Computed values

[a mean-field microkinetic model on RPBE//rev-vdW-DF2 (worse than guessing on published processes)] AB-type thermal ALD of Ru on the Ru(0001) surface (A = Ru(cymene)(TMM), B = H2), doses: 10 Pa for 2 s then 100 Pa for 10 s, with 5 s purges, cymene: p-cymene, tmm: trimethylenemethane (remark: this model missed its lab check; the model has no sink for the precursor's carbon, so any that stays limits growth; no growth of Ru; that may be false, as this functional puts deposition too far uphill): net number of Ru atoms deposited per unit area per cycle at 100 °C = 0.00 atoms/nm², net number of Ru atoms deposited per unit area per cycle at 200 °C = 0.00 atoms/nm², net number of Ru atoms deposited per unit area per cycle at 300 °C = 0.00 atoms/nm², net number of Ru atoms deposited per unit area per cycle at 400 °C = 0.00 atoms/nm²
[a mean-field microkinetic model on rev-vdW-DF2 (worse than guessing on published processes)] thermal ALD of RuSi on Ru/Si-terminated CsCl-type RuSi(110) from Ru(EtCp)2, then SiH3N(CH3)2, doses: 10 Pa for 2 s then 100 Pa for 10 s, with 5 s purges (remark: this model missed its lab check; growth from the precursor alone may be false; the model has no sink for the precursor's carbon, so any that stays limits growth; no growth of RuSi, with solid C favoured; that may be false, as this functional puts deposition too far uphill): net number of Ru atoms deposited per unit area per cycle at 100 °C = 0.00 atoms/nm², net number of Si atoms deposited per unit area per cycle at 100 °C = 0.00 atoms/nm², net number of Ru atoms deposited per unit area per cycle at 200 °C = 0.00 atoms/nm², net number of Si atoms deposited per unit area per cycle at 200 °C = 0.00 atoms/nm², net number of Ru atoms deposited per unit area per cycle at 300 °C = 0.00 atoms/nm², net number of Si atoms deposited per unit area per cycle at 300 °C = 0.00 atoms/nm²